Formula & Symmetry & Method & Remark & Formation energy per atom [eV atom⁻¹] \\
\hline
orthorhombic In₂SSe₂ & #44 & vdW-DF3-opt1 & doubtful: it includes the strain energy of another functional's geometry & -0.52 \\
orthorhombic In₆P₂As₃Sb & #25 & r2SCAN meta-GGA & - & -0.34 \\
tetragonal Cd₅CoLa & #123 & HSE06 hybrid DFT & - & -0.10 \\
cubic MnGe₄ & #229 & DFT (PBEsol) & - & 0.14 \\